DFT results

## SnGeTe3 (P21/c)
rVV10 results
mean nearest-neighbour distance of Te: 2.667 angstrom

## Nb2Bi2Te3Se5 (Pm)
PBE+D3(BJ) results
mean nearest-neighbour distance of Te: 2.902 angstrom
mean nearest-neighbour distance of Se: 2.560 angstrom

## Cs4TeSe5 (Cm)
DFT (PBE) results
mean nearest-neighbour distance of Te: 2.586 angstrom
mean nearest-neighbour distance of Se: 2.481 angstrom